First-principles data

We ran ωB97M-V//ωB97X-D3(BJ) on the gas-phase fragmentation of GeHCl2⁺ to Cl⁺ and neutral GeHCl (remark: not checked against measurements) and found that its dissociation energy at 0 K is 7.36 eV.

We ran ωB97M-V//ωB97X-D3(BJ) on the fragmentation of gaseous RhCl(CO)3⁺ to Rh(CO)3⁺ and a neutral Cl atom (remark: not checked against measurements) and found that its dissociation energy at 0 K is 2.04 eV.

We ran ωB97M-V//ωB97X-D3(BJ) on bond cleavage in gaseous SeOF⁻ yielding SeO⁻ and a neutral F atom (remark: not checked against measurements) and found that its dissociation energy at 0 K is 3.73 eV.

When the fragmentation of gaseous GeH2(PH3)⁺ to GeH(PH3)⁺ and a neutral H atom is calculated with ωB97M-V//ωB97X-D3(BJ) (remark: not checked against measurements), the dissociation energy at 0 K is 1.97 eV.

When the gas-phase dissociation PMe2(SMe)⁺ → PMe(SMe) + CH3⁺ is calculated with ωB97M-V//ωB97X-D3(BJ) (remark: not checked against measurements), the dissociation energy at 0 K is 4.92 eV.

When the gas-phase dissociation TiS⁺ → Ti⁺ + S is calculated with ωB97M-V//ωB97X-D3(BJ) (remark: not checked against measurements; unsure, as CCSD(T) disagrees), the dissociation energy at 0 K is 3.96 eV.

When the fragmentation of gaseous SiH2F⁺ to SiHF⁺ and a neutral H atom is calculated with ωB97M-V//ωB97X-D3(BJ) (remark: not checked against measurements), the dissociation energy at 0 K is 3.81 eV.

We ran ωB97M-V//ωB97X-D3(BJ) on the gas-phase dissociation ZnCp⁻ → Zn + Cp⁻ (remark: not checked against measurements) and found that its dissociation energy at 0 K is 0.68 eV.

We ran ωB97M-V//ωB97X-D3(BJ) on gas-phase elimination of an atomic fluorine anion from RuF5⁻ to leave RuF4 (remark: not checked against measurements; a ground state's spin is unsure) and found that its dissociation energy at 0 K is 3.95 eV.

When bond cleavage in isolated InH⁻ to give In + H⁻ is calculated with ωB97M-V//ωB97X-D3(BJ) (remark: not checked against measurements), the dissociation energy at 0 K is 1.98 eV.

We ran ωB97M-V//ωB97X-D3(BJ) on the gas-phase dissociation Ni(NH3)⁺ → Ni + NH3⁺ (remark: not checked against measurements) and found that its dissociation energy at 0 K is 5.19 eV.

We ran ωB97M-V//ωB97X-D3(BJ) on the gas-phase dissociation SnCl3(OtBu)⁺ → SnCl3 + OtBu⁺ (rearranged) (remark: not checked against measurements; the ion is at best metastable) and found that its dissociation energy at 0 K is -0.47 eV.

When the gas-phase fragmentation of SnH2Cl⁺ to H⁺ and neutral SnHCl is calculated with ωB97M-V//ωB97X-D3(BJ) (remark: not checked against measurements), the dissociation energy at 0 K is 7.23 eV.

When bond cleavage in gaseous TiCl3(NCO)⁻ yielding TiCl2(NCO)⁻ and a neutral Cl atom is calculated with ωB97M-V//ωB97X-D3(BJ) (remark: not checked against measurements; far from the other functionals), the dissociation energy at 0 K is 4.59 eV.

We ran ωB97M-V//ωB97X-D3(BJ) on the gas-phase dissociation Ga(NH3)⁻ (in loosely held pieces) → Ga⁻ + NH3 (remark: not checked against measurements; an atom's spin-orbit lowering may be too small) and found that its dissociation energy at 0 K is 0.18 eV.

When the fragmentation of gaseous SiCl2Br⁺ to SiClBr⁺ and a neutral Cl atom is calculated with ωB97M-V//ωB97X-D3(BJ) (remark: not checked against measurements), the dissociation energy at 0 K is 4.50 eV.

When the gas-phase fragmentation of InFI⁺ to I⁺ and neutral InF is calculated with ωB97M-V//ωB97X-D3(BJ) (remark: not checked against measurements), the dissociation energy at 0 K is 2.96 eV.

When the gas-phase dissociation WOCl4(NCMe)⁺ → WOCl3(NCMe)⁺ + Cl (NCMe: acetonitrile) is calculated with ωB97M-V//ωB97X-D3(BJ) (remark: not checked against measurements), the dissociation energy at 0 K is 0.50 eV.

When the gas-phase dissociation AlMe(PH3)⁺ → Al(PH3) + CH3⁺ is calculated with ωB97M-V//ωB97X-D3(BJ) (remark: not checked against measurements), the dissociation energy at 0 K is 5.96 eV.

We ran ωB97M-V//ωB97X-D3(BJ) on the gas-phase dissociation SnH(OMe)2⁻ → Sn(OMe)2 + H⁻ (remark: not checked against measurements) and found that its dissociation energy at 0 K is 2.74 eV.

We ran ωB97M-V//ωB97X-D3(BJ) on the gas-phase dissociation RuCpH(CO)2⁺ → RuCpH(CO) + CO⁺ (remark: not checked against measurements) and found that its dissociation energy at 0 K is 8.79 eV.

We ran ωB97M-V//ωB97X-D3(BJ) on the gas-phase dissociation Hf(vinyl)4⁺ (rearranged) → Hf(vinyl)3⁺ + C2H3 (remark: not checked against measurements) and found that its dissociation energy at 0 K is 3.74 eV.

When the OH⁻ + IrCl3 fragmentation channel of gas-phase IrCl3(OH)⁻ is calculated with ωB97M-V//ωB97X-D3(BJ) (remark: not checked against measurements), the dissociation energy at 0 K is 5.14 eV.

We ran ωB97M-V//ωB97X-D3(BJ) on the gas-phase dissociation Rh(acac)(C4H6)⁺ → Rh(acac) + 1,3-C4H6⁺ (acac: acetylacetonato, ligand: butadiene) (remark: not checked against measurements; a ground state's spin is unsure; spin-contaminated) and found that its dissociation energy at 0 K is 4.45 eV.

When the gas-phase fragmentation of C3F6⁺ to F⁺ and neutral CF3CCF2 (parent molecule: hexafluoropropene) is calculated with ωB97M-V//ωB97X-D3(BJ) (remark: not checked against measurements), the dissociation energy at 0 K is 12.30 eV.

We ran ωB97M-V//ωB97X-D3(BJ) on gas-phase elimination of an atomic hydrogen anion from AlH2(SiH3)⁻ to leave AlH(SiH3) (remark: not checked against measurements) and found that its dissociation energy at 0 K is 3.50 eV.

When the gas-phase dissociation MoO3⁺ → MoO2 + O⁺ is calculated with ωB97M-V//ωB97X-D3(BJ) (remark: not checked against measurements), the dissociation energy at 0 K is 8.49 eV.

When the gas-phase dissociation Hf(NH2)(NMe2)2⁺ → Hf(NH2)(NMe2) + NMe2⁺ is calculated with ωB97M-V//ωB97X-D3(BJ) (remark: not checked against measurements; a ground state's spin is unsure; the ion is taken intact, though it has a lower isomer), the dissociation energy at 0 K is 7.10 eV.

When the gas-phase dissociation AlH(NHtBu)⁺ → Al(NHtBu) + H⁺ is calculated with ωB97M-V//ωB97X-D3(BJ) (remark: not checked against measurements), the dissociation energy at 0 K is 9.04 eV.

When the gas-phase dissociation GaCl2Br⁺ → GaCl2 + Br⁺ is calculated with ωB97M-V//ωB97X-D3(BJ) (remark: not checked against measurements), the dissociation energy at 0 K is 4.36 eV.

We ran ωB97M-V//ωB97X-D3(BJ) on the fragmentation of gaseous GeFI⁺ to GeF⁺ and a neutral I atom (remark: not checked against measurements) and found that its dissociation energy at 0 K is 0.93 eV.

We ran ωB97M-V//ωB97X-D3(BJ) on the gas-phase dissociation BCl3(OMe2)⁺ → BCl2(OMe2) + Cl⁺ (remark: not checked against measurements) and found that its dissociation energy at 0 K is 8.21 eV.